First-principles data

At the HSE06 hybrid DFT level, K<sub>2</sub>AuCuS<sub>2</sub> (C2/m) shows a calculated energy gap of 2.26 eV.
According to DD-r2SCANH, ScInAl<sub>2</sub>N<sub>4</sub> (P-4m2) (under 2.5 GPa) has a calculated energy gap of 3.61 eV.